Calculated properties

[LAK on r²SCAN geometries] gallium zinc oxide (amorphous, 1 Ga per 5 Zn), O atom (bonded to 3 Zn; 1.79 Å from the defect) at interstitial H (charge -1; as a hydroxyl; nearest metals Ga at 2.4 Å, Zn at 2.5 Å, Zn at 2.5 Å, Zn at 2.6 Å and Zn at 3.0 Å) (remark: such values missed their lab check; a learned potential made the glass; it may ionize in a larger cell; metals trap two of the electrons, and in HSE06 such forms are almost never as stable as charge +1; includes a lasting rearrangement of the glass): quadrupole coupling C_Q of ¹⁷O = 3.23 MHz
[r²SCAN] 4H-silicon carbide in P6_3mc, defect pair of a substitutional B impurity at the Si site and the C vacancy, 4H, q = -1, C site (4 × Si at 1.88–1.90 Å) + Si site (4 × C at 1.88–1.89 Å) (remark: such values missed their lab check): initial-state C 1s binding-energy shift from the perfect crystal (one atom 2.1 Å from the defect's centre, the lower in value of 2 sorts there) = -0.14 eV, initial-state C 1s binding-energy shift from the perfect crystal (mean over 2 atoms 2.1 Å from the defect's centre, the higher in value of 2 sorts there) = -0.07 eV, initial-state C 1s binding-energy shift from the perfect crystal (one atom 3.0 Å from the defect's centre) = -0.43 eV, initial-state C 1s binding-energy shift from the perfect crystal (one atom 3.2 Å from the defect's centre, the lower in value of 2 sorts there) = -0.23 eV, initial-state C 1s binding-energy shift from the perfect crystal (one atom 3.2 Å from the defect's centre, the higher in value of 2 sorts there) = -0.02 eV, initial-state C 1s binding-energy shift from the perfect crystal (one atom 3.3 Å from the defect's centre) = -0.48 eV
[PBEsol on HSE06 geometries] bixbyite indium(III) oxide in Ia-3, substitutional Fe impurity at the In site, charge +2, spin 3/2, on the In site with 6 O at a mean 2.18 Å, about S6 symmetry, nucleus: In with 6 O at 2.13 to 2.23 Å, 6.35 Å from the atom with the most spin, mean of 6 alike: quadrupole coupling eQVzz/h of ¹¹⁵In = -102 MHz, net spin on the atom (in its Voronoi cell) = 0.000 electrons
[r²SCAN] tantalum disilicide in P6_222, Si-site Ga at a (0001) planar stacking fault (SF), one half-crystal displaced by 1/6[2-1-10] relative to the other: Bader charge of Ga (on the site nearest the fault plane) = -0.14 e, distance from Ga to its nearest atom (on the site nearest the fault plane) = 2.59 Å, Bader charge of Ga (far from the fault) = -0.16 e, distance from Ga to its nearest atom (far from the fault) = 2.569 Å, relaxation volume (far from the fault) = 2.6 Å³
[r²SCAN] monoclinic ZrO2 in P21/c, As on O's site, in its lowest form at each charge (remark: not checked against measurements): relaxation volume (charge -1, Fermi level at the valence band top) = 5.8 Å³, relaxation volume (charge -1, Fermi level at the conduction band bottom) = 5.7 Å³, slope of the formation energy with tensile biaxial strain in the (001) plane (charge -1, Fermi level at the valence band top) = -376 meV/%, slope of the formation energy with tensile strain under uniaxial stress along [100] (charge -1, Fermi level at the valence band top) = -47 meV/%
[B3LYP-D4/C-PCM with 12 explicit outer waters] neutral complex [Cd(C2O4)(H2O)4] in water, octahedral, singlet, ligand bound by 2 carboxyl O; ligand, in any protonation state: oxalate: mean bond length from Cd to the ligand's carboxyl O = 2.311 Å, mean bond length from Cd to water = 2.345 Å, number of hydrogen bonds donated to the outer waters = 8, number of hydrogen bonds accepted from the outer waters = 6
[r²SCAN+rVV10] shorted metal-ferroelectric-metal structure of Pca2_1 ZrO2(001) with Al(111) as top and bottom electrodes, thickness 8 cation planes, fcc-Al strained in plane to the ferroelectric, atomically sharp interfaces, monodomain, polarization with respect to the cubic fluorite phase (remark: not checked against measurements; the electrode is strained by up to 6.5%): out-of-plane electric field in the film (negative if it opposes the polarization) = 0.4 MV/cm
[scalar-relativistic r²SCAN] pair of neutral Mg and Tl atoms in vacuum, state: lowest found, ratio: interaction energy / unscreened nuclear repulsion energy (remark: not checked against measurements; lacks spin-orbit coupling, which matters here): screening function (2.6 Å apart) = -5.64e-05, screening function (2.8 Å apart) = -9.38e-05
[transition-state theory on optB88-vdW//r²SCAN+rVV10] bare Cu(111) surface, bis(cyclopentadienyl)ruthenium adsorbed on a full inhibitor layer of acetic acid (bound by AcOH → C2H3O2* + ½ H2; 6.7 per nm²), surface cell area 1.48 nm², p = 10 Pa (remark: not checked against measurements; with estimated vibrations): log10 of the equilibrium fractional coverage by the intact molecule, ignoring reactions (250 °C) = -7.9
[PBEsol] amorphous SiO2 with 4.1 OH per nm², band of the Si-O stretch of O bonded to Hf and Si (mixed with the antisymmetric Hf-O stretch of O bonded to Hf and Si; the 2nd highest in wavenumber of 3 such; one mode per cell) at the reacting site after the step O-H* + (O)2HfCl2* → (O)3HfCl* + HCl (earlier: HfCl4 binds at O-H and loses Cl as HCl, then the grafted group loses Cl as HCl to another O-H), 1.5 nm² cell (remark: not checked against measurements; one small patch, and a learned potential made the glass; the product may have lower forms; rough, from few k-points): infrared intensity (per cell, summed over both in-plane directions) = 1700 km/mol
[PBEsol ΔSCF on r²SCAN+rVV10 geometries] pristine W(110), Ru atom (in C8H10O2Ru; bonded to 6 C, and to W of the surface) of the adsorbed product of the step Ru(dmbd)(CO)3 → Ru(dmbd)(CO)2* + CO* (dmbd = 2,3-dimethylbutadiene), surface coverage 0.88 nm⁻² (remark: not checked against measurements; the product may have lower forms; less sure for a transition metal in a compound): core-level Ru 3d5/2 binding-energy shift (relative to Ru bonded to 7 C in gaseous Ru(dmbd)(CO)3, after adding the adsorbate-free surface's work function) = -2.42 eV
[r²SCAN] amorphous In-Ga-Zn-O (In:Ga:Zn = 2:1:2), O atom (bonded to 1 In, 1 Ga and 2 Zn at 1.82 to 2.33 Å), defect-free, melt-quenched sample 4 (remark: such values missed their lab check; a learned potential made the glass): quadrupole coupling C_Q of ¹⁷O = 3.52 MHz, field-gradient asymmetry η = 0.81
[PBEsol] a 4-atom Rh cluster on Ta(110), lowest form found, unreacted with the surface (remark: the same calculation in r2SCAN+rVV10 missed its lab check): binding energy per atom against isolated adatoms (positive if bound) = 0.00 eV, energy to detach one atom as an isolated adatom = 0.05 eV, energy per atom relative to the bulk metal = -0.73 eV, binding energy per atom against free atoms (positive if bound) = 7.41 eV, energy to split into adsorbed clusters of 2 and 2 atoms = 0.21 eV
[r²SCAN+rVV10] clean TiN(100), reaction MoO2Br2 → MoO2Br* + Br* at a full inhibitor layer of bis(dimethylamino)dimethylsilane (bound by SiMe2(NMe2)2 → SiC4H12N* + C2H6N*; 1.1 per nm²), less one molecule per cell,, 1.78 nm² supercell (remark: its electronic state is in doubt): reacting Mo-Br distance at the transition state = 4.00 Å, reacting Mo-N distance at the transition state = 2.06 Å, reacting Br-Ti distance at the transition state = 2.78 Å
[binary-encounter-Bethe (BEB) theory on Hartree-Fock orbitals with an ωB97M-V threshold] gaseous Zr(MeCp)2Me, name: methylbis(methylcyclopentadienyl)zirconium (remark: not checked against measurements; Hartree-Fock's electronic state may differ from DFT's): total electron-impact ionization cross section at 50 eV = 33.4 Å², total electron-impact ionization cross section at 70 eV = 35.1 Å², total electron-impact ionization cross section at 100 eV = 33.9 Å², total electron-impact ionization cross section at 200 eV = 26.6 Å², total electron-impact ionization cross section at 500 eV = 15.5 Å², total electron-impact ionization cross section at 1000 eV = 9.36 Å²
[LAK on r²SCAN geometries] indium zinc oxide (amorphous, 1 In per 5 Zn), O atom (neighbours Zn at 1.88 Å (which has 3 O), Zn at 1.95 Å (4 O), Zn at 1.97 Å (4 O); 2.62 Å from the defect) at interstitial H (charge 0; as H on metal; nearest metals Zn at 1.7 Å, Zn at 1.7 Å, Zn at 2.4 Å, Zn at 2.5 Å and Zn at 2.9 Å) (remark: a learned potential made the glass; the structure isn't a minimum in HSE06; this form is never the stable one in HSE06): net s spin on the atom (in its PAW sphere) = 0.002 electrons, net p spin on the atom (in its PAW sphere) = 0.086 electrons
[rev-vdW-DF2] substitutional In at a site 4.6 Å below the Ru(10-10) surface: height of In above the clean surface's top atoms = -4.57 Å, displacement of In from the lattice site = 0.02 Å, distance from In to the nearest Ru = 2.72 Å, Bader charge of In = 0.51 e, largest displacement of a host atom = 0.09 Å
[r²SCAN-D4//ωB97X-D3(BJ)] gas-phase dipolar dissociation e⁻ + TeH → Te⁺ + H⁻ + e⁻ (remark: not checked against measurements): thermochemical threshold energy at 0 K = 11.10 eV
[r²SCAN ΔSCF on r²SCAN+rVV10 geometries] hydroxylated α-Al2O3(0001), with 15.3 bridging OH per nm², C atom (bonded to 3 H and Al; one of 2 alike) of intact adsorbed AlMe2F, coverage 0.73 per nm² (remark: not checked against measurements): core-level C 1s binding-energy shift (relative to C bonded to 3 H and Al in gaseous AlMe2F) = -2.29 eV, initial-state part of the C 1s shift (relative to C bonded to 3 H and Al in gaseous AlMe2F) = -1.35 eV, final-state (screening) part of the C 1s shift (relative to C bonded to 3 H and Al in gaseous AlMe2F) = -0.94 eV
[r²SCAN] heavily titanium-doped β-Ga2O3 (C2/m) with dopants occupying 8.33% of the gallium sites (3.2×10²¹ atoms/cm³), uncharged dopants in a regular array, each next to 6 oxygen atoms, r2SCAN lattice as before doping, SOC ignored (remark: not checked against measurements; dopant states pin the Fermi level, so the carrier count is an estimate): magnetic moment per dopant = 0.95 μB, magnetic moment on Ti = 0.84 μB, magnetic moment on Ti's neighbors = -0.03 μB
[r²SCAN-D4//PBE0-D3(BJ)] gas-phase reaction Ag(acnac) → Ag + acnac, acnac: 4-methylamino-3-penten-2-onato (remark: not checked against measurements): bond dissociation enthalpy at 298 K = 209.6 kJ/mol
[HSE06 (partly with r²SCAN force constants) + T-matrix and Boltzmann transport] diamond-cubic germanium in Fd-3m, substitutional Ru, charge state q = 0 (remark: the same calculation in r2SCAN missed its lab check; from a small supercell, whose images affect the defect strongly): lattice thermal conductivity at 300 K (1e17 defects/cm³) = 66.5 W/(m K), lattice thermal conductivity at 300 K (1e18 defects/cm³) = 66.2 W/(m K), lattice thermal conductivity at 300 K (1e19 defects/cm³) = 63.6 W/(m K), lattice thermal conductivity at 300 K (1e20 defects/cm³) = 51.2 W/(m K), lattice thermal conductivity at 300 K (1e21 defects/cm³) = 29.1 W/(m K)
[LDA] an SnS-type monolayer of SnS, at -2% strain along the zigzag axis with the other axis held, relaxed from a polar start (remark: not checked against measurements): lattice constant along the armchair axis = 4.028 Å, lattice constant along the zigzag axis = 3.921 Å, thickness between its outer atomic planes = 2.98 Å, polar displacement of the metals along the armchair axis = 0.123 Å, in-plane 2D polarization = 124 pC/m, effective charge of a metal atom over its polar displacement = 5.0 e
[scalar-relativistic CCSD(T)] an isolated pair of neutral Cu and As atoms, lowest electronic state found, head-on collision, by centre-of-mass energy (remark: not checked against measurements): distance of closest approach (at 1 eV) = 1.710 Å, distance of closest approach (at 3 eV) = 1.620 Å, distance of closest approach (at 10 eV) = 1.446 Å, distance of closest approach (at 30 eV) = 1.238 Å, distance of closest approach (at 100 eV) = 0.996 Å, distance of closest approach (at 300 eV) = 0.791 Å